Simulation summary

ordered SiTe0.5Se0.5 [Pm] by r²SCAN+rVV10, for the best-conducting or the mean polarisation → photon energy at which transitions between bands give an ε2 of 1 for the best-conducting or the mean polarisation 0.47 eV
Sc2TiN3 [P-3m1] by r²SCAN, for the best-conducting or the mean polarisation → photon energy at which transitions between bands give an ε2 of 1 for the best-conducting or the mean polarisation 0.65 eV, energy of the lowest plasmon for the best-conducting or the mean polarisation 1.71 eV